crystal	space group	method	per-axis rms displacement of La atoms from equilibrium at 0 K [Å]	per-axis rms displacement of Ge atoms from equilibrium at 0 K [Å]	per-axis rms displacement of S atoms from equilibrium at 0 K [Å]
GeLaS3	P21/c, monoclinic	r2SCAN	0.039	0.042	0.055